Calculated properties

Crystal & Symmetry & Theory & Remark & ΔE$_f$ [eV atom⁻¹] & expt. \\
\hline
AlBP$_2$ & P$\bar{6}$m2, No. 187 & PBE+D3(BJ) & - & 0.49 & - \\
ZrMoSi$_2$ & Pmmm, No. 47 & GGA-PBE & - & -0.27 & - \\
Lu3ScAg4 & Im-3m & GGA-PBEsol & doubtful: it includes the strain energy of another functional's geometry & -0.33 & - \\
Hf$_3$TiO$_8$ & Amm2, No. 38 & GGA-PBEsol & doubtful: it includes the strain energy of another functional's geometry & -3.36 & - \\
MnSi2 & Fm-3m & r²SCAN & - & -0.02 & - \\
Nb$_2$CrO$_6$ & P4$_2$/mnm, No. 136 & PBE+U & - & -2.81 & - \\
ZrSn$_3$S$_8$ & R$\bar{3}$m, No. 166 & GGA-PBEsol & - & -0.66 & - \\
hexagonal tungsten mononitride & P$\bar{6}$m2, No. 187 & PET-OMat-S (machine-learned potential) & - & -0.21 & formation enthalpy = -24.5 kJ/mol (δ, WC-type, 298 K) \\